First-principles data

CdTe (Pmmn, no. 59) by HSE06 hybrid DFT → calculated smallest direct gap 1.562 eV [experiment: CdTe (sphalerite, F-43m): band gap = 1.5 eV (at Γ)]
AsCdSbSn(11-20) slab (R3m, no. 160), 4.4 Å thin film by DFT (PBEsol) → calculated smallest direct gap 0.986 eV
NaS2Sc(11-20) slab (R-3m, no. 166), 3.7 Å thin film by r2SCAN meta-GGA → calculated smallest direct gap 3.309 eV
ClI2InPb (Cmcm, no. 63), 2D form, 3-layer stack by HSE06 hybrid DFT → calculated smallest direct gap 2.986 eV